Calculated properties

gas-phase reaction GaMe2(CF3) → GaMe2 + CF3 | a collision-limit estimate on r2SCAN-D4//PBE0-D3(BJ) (remark: not checked against measurements) | log10 of the upper limit to the high-pressure-limit rate constant (s⁻¹) at 200 °C: -14.1 | log10 of the upper limit to the high-pressure-limit rate constant (s⁻¹) at 300 °C: -8.4 | log10 of the upper limit to the high-pressure-limit rate constant (s⁻¹) at 400 °C: -4.4
gas-phase reaction MgCp(NMe2) → MgCp + NMe2 | a collision-limit estimate on r2SCAN-D4//PBE0-D3(BJ) (remark: not checked against measurements) | log10 of the upper limit to the high-pressure-limit rate constant (s⁻¹) at 200 °C: -9.9 | log10 of the upper limit to the high-pressure-limit rate constant (s⁻¹) at 300 °C: -5.0 | log10 of the upper limit to the high-pressure-limit rate constant (s⁻¹) at 400 °C: -1.6
gas-phase reaction Cu(tfac) → Cu + tfac, tfac: trifluoroacetylacetonato | a collision-limit estimate on CCSD(T)//PBE0-D3(BJ) (remark: not checked against measurements; the program warned about an electronic state) | log10 of the upper limit to the high-pressure-limit rate constant (s⁻¹) at 200 °C: -23.2 | log10 of the upper limit to the high-pressure-limit rate constant (s⁻¹) at 300 °C: -16.1 | log10 of the upper limit to the high-pressure-limit rate constant (s⁻¹) at 400 °C: -11.2
gas-phase reaction LaCp2(OEt) → LaCp2 + OEt | a collision-limit estimate on PBE0-D3(BJ) (remark: not checked against measurements) | log10 of the upper limit to the high-pressure-limit rate constant (s⁻¹) at 200 °C: -29.8 | log10 of the upper limit to the high-pressure-limit rate constant (s⁻¹) at 300 °C: -21.2 | log10 of the upper limit to the high-pressure-limit rate constant (s⁻¹) at 400 °C: -15.1
gas-phase reaction MoCl5(NiPr2) → MoCl5 + NiPr2 | a collision-limit estimate on ωB97M-V//PBE0-D3(BJ) (remark: not checked against measurements; unsure, as CCSD(T) disagrees; spin-contaminated; at the collision or kT/h limit) | log10 of the upper limit to the high-pressure-limit rate constant (s⁻¹) at 300 °C: 13.1
gas-phase reaction ScCl2(OMe) → ScCl2 + OMe | a collision-limit estimate on PBE0-D3(BJ) (remark: not checked against measurements) | log10 of the upper limit to the high-pressure-limit rate constant (s⁻¹) at 200 °C: -33.5 | log10 of the upper limit to the high-pressure-limit rate constant (s⁻¹) at 300 °C: -24.5 | log10 of the upper limit to the high-pressure-limit rate constant (s⁻¹) at 400 °C: -18.1
the gas-phase reaction HfCpF3 → HfCpF2 + F | a collision-limit estimate on ωB97M(2)//PBE0-D3(BJ) (remark: not checked against measurements) | log10 of the upper limit to the high-pressure-limit rate constant (s⁻¹) at 200 °C: -54.0 | log10 of the upper limit to the high-pressure-limit rate constant (s⁻¹) at 300 °C: -41.6 | log10 of the upper limit to the high-pressure-limit rate constant (s⁻¹) at 400 °C: -32.9